Simulation summary

Calculations on the rhodium 3d core state in B2 RhZn (reference: rhodium, in space group 225) with r²SCAN yield a Fermi-level-referenced binding energy (BE) of 306.15 eV, a core-level shift of -1.05 eV, a core-level binding energy shift due to initial-state effects of -1.27 eV and a core-level shift due to final-state effects of 0.22 eV.

With r2SCAN+U+rVV10 and HSE06, we obtain for Mn$_{3}$VSe$_{4}$ in No. 215 a 11 component of the elastic stiffness tensor in Voigt notation of 41.5 GPa, a 12 component of the elastic stiffness tensor in Voigt notation of 16.9 GPa, a 13 component of the elastic stiffness tensor in Voigt notation of 20.2 GPa, a 33 component of the elastic stiffness tensor in Voigt notation of 49.8 GPa, a 44 component of the elastic stiffness tensor in Voigt notation of 12.6 GPa and a 14 component of the elastic stiffness tensor in Voigt notation of 0.7 GPa.

With r2SCAN+rVV10, we obtain for AsP$_{5}$ in No. 8 (600 K) a v$_{median}$ of heat carriers along the axis of largest κ of 2.7 km s⁻¹ and a median lifetime of the phonons responsible for heat conduction along the easiest heat-flow direction of 9.4 ps.

Calculations on beta-AgVO$_{3}$ in No. 8 with r²SCAN (remark: signs depend on the cell's orientation) yield a piezo constant e11 of 0.00 C/m², a piezo constant e12 of 0.11 C/m², a piezo constant e13 of 0.14 C/m², a piezo constant e15 of -0.02 C/m², a piezo constant e24 of 0.30 C/m² and a piezo constant e26 of 0.00 C/m².

Calculations on K$_{2}$UGeO$_{6}$ in No. 84 with r²SCAN yield a volume per atom of 16 Å³/atom.

With r2SCAN + spin-orbit coupling, we obtain for holes in RhPS4 in P-1 (remark: The undoped crystal's own electrons and holes change the coefficient by 10 μV/K or more up to 10¹⁸ per cm³ at 900 K, and the second set's often at heavier doping and lower temperature too. Those values hang on the gap, and on giving electrons and holes the same relaxation time. r2SCAN usually makes a gap too narrow. HSE06 gives these bands a gap of 2.11 eV) an absolute Seebeck coefficient S(T = 900 K) at doping level N = 1e+18 cm⁻³ of 739 uV/K, an absolute Seebeck coefficient S(T = 900 K) at doping level N = 1e+19 cm⁻³ of 589 uV/K, an absolute Seebeck coefficient S(T = 900 K) at doping level N = 1e+20 cm⁻³ of 391 uV/K and an absolute Seebeck coefficient S(T = 900 K) at doping level N = 1e+21 cm⁻³ of 193 uV/K.

Calculations on Ca$_{2}$Pd$_{3}$O$_{8}$ in No. 166 (600 K) with r²SCAN yield an a-axis phonon thermal conductivity κ$_{ph}$ of 14 W/m-K, a κ$_{lat}$ (b axis) of 14 W/m-K and a κ$_{L}$,c of 7.7 W/m-K.

With r2SCAN+rVV10 and r2SCAN, we obtain for TeS in P1 (remark: signs depend on the cell's orientation) a piezo constant e31 of 0.14 C/m², a piezo constant e32 of -0.11 C/m², a piezo constant e33 of -0.01 C/m², a piezo constant e34 of 0.19 C/m², a piezo constant e35 of -0.35 C/m² and a piezo constant e36 of -0.11 C/m².

With HSE, we obtain for the fluorine 1s core state in Eu$_{7}$Cl$_{2}$F$_{12}$ in No. 174 a binding energy relative to the valence band maximum of 684.28 eV.

Calculations on hole transport in SrAgScTe$_{3}$ in No. 11 with r2SCAN + spin-orbit coupling (remark: The undoped crystal's own electrons and holes change the coefficient by 10 μV/K or more up to 10¹⁸ per cm³ at 600 K and up to 10¹⁹ at 900 K, and the second set's often at heavier doping and lower temperature too. Those values hang on the gap, and on giving electrons and holes the same relaxation time. r2SCAN usually makes a gap too narrow. HSE06 gives these bands a gap of 0.81 eV) yield an absolute Seebeck coefficient S(T = 300 K) at doping level N = 1e+18 cm⁻³ of 401 uV/K, an absolute Seebeck coefficient S(T = 300 K) at doping level N = 1e+19 cm⁻³ of 213 uV/K, an absolute Seebeck coefficient S(T = 300 K) at doping level N = 1e+20 cm⁻³ of 81 uV/K and an absolute Seebeck coefficient S(T = 300 K) at doping level N = 1e+21 cm⁻³ of 28 uV/K.

Calculations on Ag$_{2}$TeO$_{5}$ in No. 9 with r²SCAN yield an O a-axis RMS displacement at 298 K of 0.120 Å, a b-axis RMS displacement of O at 298 K of 0.092 Å and a u$_{rms}$ of O along c at 298 K of 0.124 Å.

Calculations on Cu$_{9}$SbAs$_{2}$S$_{12}$ in No. 121 with HSE06 + spin-orbit coupling yield an intrinsic carrier concentration at room temperature of 1.6e+14 cm⁻³, an intrinsic carrier concentration at 600 K of 2.2e+17 cm⁻³ and an intrinsic carrier concentration at 900 K of 3.4e+18 cm⁻³.